Simulation summary

LAK on r2SCAN geometries run on amorphous 2:1:3 indium-gallium-zinc oxide, O atom (bonded to 1 In, 1 Ga and 1 Zn; 3.67 Å from the defect) at an O vacancy (charge 0; the missing O was bonded to 2 In, 1 Ga and 1 Zn; nearest metals Ga at 1.7 Å, In at 2.1 Å, In at 2.4 Å, Zn at 2.7 Å and Zn at 2.9 Å) (remark: such values missed their lab check; a learned potential made the glass; it may ionize in a larger cell) finished: quadrupole coupling C_Q of ¹⁷O = 3.69 MHz
r2SCAN run on indium zinc oxide (amorphous, 1 In per 2 Zn), O atom (bonded to 3 In and 1 Zn; 3.94 Å from the defect) at interstitial H (charge -1; as a hydroxyl; nearest metals In at 2.6 Å, Zn at 2.7 Å, In at 2.8 Å, Zn at 2.8 Å and Zn at 2.9 Å) (remark: such values missed their lab check; a learned potential made the glass; metals trap two of the electrons, and in HSE06 such forms are almost never as stable as charge +1; includes a lasting rearrangement of the glass) finished: quadrupole coupling C_Q of ¹⁷O = -2.86 MHz, field-gradient asymmetry η = 0.39